GaPOSe3 (P1)
functional: r2SCAN
average Bader volume of Ga: 13.7 Å^3
average Bader volume of P: 11.7 Å^3
average Bader volume of O: 18.0 Å^3
average Bader volume of Se: 33.3 Å^3

RhInSn2 (Cmcm)
functional: r2SCAN
average Bader volume of Rh: 20.5 Å^3
average Bader volume of In: 21.1 Å^3
average Bader volume of Sn: 22.2 Å^3

Sc5CuAu4 (P4/mmm)
functional: r2SCAN
average Bader volume of Sc: 11.1 Å^3
average Bader volume of Cu: 22.8 Å^3
average Bader volume of Au: 27.7 Å^3

NbGaAl (Cmcm)
functional: r2SCAN
average Bader volume of Nb: 17.1 Å^3
average Bader volume of Ga: 16.9 Å^3
average Bader volume of Al: 14.6 Å^3